Simulation summary

With DFT-HSE06, we obtain for PdF2 (Pbcn) a maximum local magnetic moment of 1.44 μ_B, a magnetization of 0.00 T and an energetic preference for ferromagnetism over the lowest-lying alternative ordering of -71 meV per magnetic atom.
Calculations on IrCu (P63/mmc) with DFT-r2SCAN (remark: the magnetic order is undecided) yield a maximum local magnetic moment of 0.17 μ_B, a magnetization of 0.07 T, a modulus of the electron spin polarization P(EF) of 49 % and an energetic preference for ferromagnetism over the lowest-lying alternative ordering of 2 meV per magnetic atom.
With DFT-HSE06, we obtain for FeSbO4 (P2/c) a maximum local magnetic moment of 4.06 μ_B, a magnetization of 0.00 T and an energetic preference for ferromagnetism over the lowest-lying alternative ordering of -12 meV per magnetic atom.
Calculations on Ta3Ni4Si2 (Cmcm) with DFT-r2SCAN yield a maximum local magnetic moment of 0.51 μ_B, a magnetization of 0.28 T, a modulus of the electron spin polarization P(EF) of 20 % and an energetic preference for ferromagnetism over the lowest-lying alternative ordering of 14 meV per magnetic atom.
With DFT-r2SCAN, we obtain for Fe2Rh3Zn (P-3m1) a maximum local magnetic moment of 3.44 μ_B, a magnetization of 1.32 T, a modulus of the electron spin polarization P(EF) of 42 % and an energetic preference for ferromagnetism over the lowest-lying alternative ordering of 180 meV per magnetic atom.
With DFT-r2SCAN, we obtain for Ti2Mo2MnAlSi2 (I4/m) a maximum local magnetic moment of 2.89 μ_B, a magnetization of 0.00 T, a modulus of the electron spin polarization P(EF) of 0.00 % and an energetic preference for ferromagnetism over the lowest-lying alternative ordering of -27 meV per magnetic atom.
Calculations on TiV19O20 (P-1) with r2SCAN+U yield a maximum local magnetic moment of 2.21 μ_B and a magnetization of 0.00 T.
Calculations on Co3Ni2Ga (C2/m) with DFT-r2SCAN yield a maximum local magnetic moment of 2.05 μ_B, a magnetization of 1.04 T, a modulus of the electron spin polarization P(EF) of 65 % and an energetic preference for ferromagnetism over the lowest-lying alternative ordering of 22 meV per magnetic atom.
Calculations on monoclinic CuO (C2/c) with r2SCAN+U+rVV10 yield a maximum local magnetic moment of 0.64 μ_B, a magnetization of 0.00 T and an energetic preference for ferromagnetism over the lowest-lying alternative ordering of -42 meV per magnetic atom. When it is measured, the ordered moment is 0.65 μB (for Cu).
With DFT-r2SCAN, we obtain for FeWN2 (P6_3/mmc) a maximum local magnetic moment of 3.41 μ_B, a magnetization of 1.19 T, a modulus of the electron spin polarization P(EF) of 100 % and an energetic preference for ferromagnetism over the lowest-lying alternative ordering of 18 meV per magnetic atom.
With r2SCAN+rVV10, we obtain for MgMnZn4Sn6Sb3As9 (P1) (remark: the magnetic order is undecided) a maximum local magnetic moment of 4.14 μ_B and a magnetization of 0.09 T.
Calculations on Pb8Zr7TcO24 (R3) with DFT-r2SCAN (remark: the magnetic order is undecided) yield a maximum local magnetic moment of 1.69 μ_B and a magnetization of 0.06 T.